Simulation summary

| formula | system | theory | remark | common logarithm of the forward reaction rate coefficient (per second, from the adsorbed state) at 250 °C |
|---|---|---|---|---|
| (101)-oriented α-cristobalite SiO₂ with surface Si–H species at an areal density of 4.9 nm⁻² | reaction Si-H* + Hf(MeCp)2Me(OMe) → Si-Hf(MeCp)2(OMe)* + CH4 (Hf(MeCp)2Me(OMe) = methoxo(methyl)bis(methylcyclopentadienyl)hafnium), 10 Pa gas pressure, 1.63 nm² cell | transition-state theory on optB88-vdW//r2SCAN+rVV10 | r2SCAN+rVV10 missed its lab check on sticking probabilities; with estimated vibrations | -7.1 |
| amorphous HfO2 with 6.7 OH per nm² | reaction HfCl4 → HfCl3* + Cl* at a full inhibitor layer of butyltrihydroxysilane (bound by Si(nBu)(OH)3 + OH* → SiC4H11O3* + H2O; 4.2 per nm²), 1.19 nm² cell, gas at 10 Pa | transition-state theory on optB88-vdW//r2SCAN+rVV10 | not checked against measurements; a lower path may exist; from a constrained structure, not a true saddle; one patch of a glass that a learned potential made; the reference layer relaxed to a lower form; the top is only an upper limit; the top may be a constrained point on the way into the layer; with estimated vibrations | -0.6 |
| bare W(110) | reaction [C4H9S]* + Zr(NMe2)4 → NMe2* + [C4H9S]Zr(NMe2)3 (Zr(NMe2)4 = tetrakis(dimethylamido)zirconium) at a full inhibitor layer of butanethiol (bound by BuSH → C4H9S* + ½ H2; 6.1 per nm²), less one molecule per cell,, 1.48 nm² cell, gas at 10 Pa | transition-state theory on rev-vdW-DF2//r2SCAN+rVV10 | not checked against measurements; from a constrained structure, not a true saddle; the reference layer relaxed to a lower form; with estimated vibrations | -44.5 |